HSE06 at r²SCAN's lattice predicts that the Ta_Hf-Hᵢ complex in ferroelectric orthorhombic HfO₂ (C1 geometry, q = -3) has a bond length H-Ta (at the defect) of 1.792 Å.